[HSE06] polar orthorhombic (Pca21) HfO2 with Lu on 12.5% of the cation sites and Nb on 12.5% of the cation sites, stress-free, one quasi-random Hf24Lu4Nb4O64 cell: ⟨ε^S⟩, static relative permittivity = 23.4, static dielectric constant along the long a axis at fixed strain = 20.2, static relative permittivity εr along the b axis at constant strain = 25.4, static dielectric constant along the polar c axis at fixed strain = 24.4
[PBEsol] r-TiO₂ (rutile phase), (111)-oriented film with 25% of the coherent strain on IrO₂, C2/m symmetry, axes of the ideal rutile cell, a ≤ b, monodomain at 0 K and fixed strain (remark: the same calculation in r2SCAN+rVV10 missed its lab check; its symmetry isn't settled; undoped rutile TiO2 comes out much too soft): average static dielectric constant = 378, out-of-plane static dielectric constant = 441, static εr (E ∥ a) = 219, static dielectric constant along b = 219, c-axis static κ = 700